DFT results

revPBE gives hexagonal HfCo3B2 (P6/mmm) (remark: doubtful) a density of states within about 0.2 eV of the Fermi level of 0.413 states/eV per atom.
Experimentally, BN (phase not stated) has a band gap of 6.4 eV (300 K, indirect). GW (G₀W₀@PBE) gives w-boron nitride (P63mc) a theoretical band gap of 6.7 eV.
DFT (PBE) gives InScN2 (P3m1) a mean electron effective mass of 0.21 electron masses.
DFT (PBEsol) predicts that rhombohedral ordered InP0.5Sb0.5 (R3m) (under biaxial strain of -0.8% in the (11-20) plane) has a lattice constant a of 4.359 Å, a lattice constant c of 21.41 Å, a density of 5.369 g/cm³, a mean distance to the nearest neighbour of 2.608 Å, a shortest distance from P to its first shell of neighbours of 2.534 Å and a longest distance from P to its first shell of neighbours of 2.631 Å.
DFT (PBE) predicts that monoclinic ZrTa2IrCo8 (Cm) has a density of states within about 0.4 eV of the Fermi level of 1.161 states/eV per atom.
DFT (LDA) predicts that hexagonal ordered Hf0.5Zr0.5 (P-6m2) (under biaxial strain of -3% in the (0001) plane) has a density of states within about 0.2 eV of the Fermi level of 1.067 states/eV per atom and a mean Fermi velocity of 3.097 10⁵ m/s.
When unstrained MnO (Fm-3m) is measured, the density is 5440 kg/m³, or 5.44 g/cm³ (293 K). DFT (LDA) gives tetragonal MnO (manganese(II) oxide) (I-4m2) (under biaxial strain of -1.5% in the (001) plane) a lattice constant a of 3.221 Å, a lattice constant c of 4.329 Å, a density of 5.246 g/cm³, a mean distance to the nearest neighbour of 1.940 Å, a shortest distance from O to its first shell of neighbours of 1.940 Å and a longest distance from O to its first shell of neighbours of 1.940 Å.
HSE06+D3(BJ) gives SnGeSi2O8 (Pmmm) (+1.5% uniaxial strain along [010]) a theoretical band gap of 4.2 eV.
HSEsol predicts that rhombohedral NaBiSn2O6 (R3) (pressurized to 4 GPa) has a theoretical band gap of 3.6 eV.
DFT (PBEsol) predicts that Chevrel-phase Mo6InSe8 (R-3) (under biaxial strain of -1% in the (0001) plane) has a volume of 20 Å³ per atom.
PBE0@PBE predicts that rhombohedral HfSSe (R3m) has a theoretical smallest direct gap of 2.615 eV.
DFT (PBEsol) predicts that rhombohedral BaTiO3 (R3m) has an energy relative to the P63/mmc structure of -13.53 meV/atom.